First-principles data

## BiI$_{6}$Sb, two-dimensional crystal, -0.8% biaxial strain in its plane
WC results
conduction band minimum below the vacuum level: 3.9 eV

## S$_{6}$Sn$_{2}$Zr, two-dimensional crystal, +1% biaxial strain in its plane
HSE06@PBE results
conduction band minimum below the vacuum level: 5.4 eV

## Sb2S3, sheet
PBE results
conduction band minimum below the vacuum level: 5.2 eV

## BiS$_{3}$Sb, two-dimensional crystal
PBE results
conduction band minimum below the vacuum level: 4.9 eV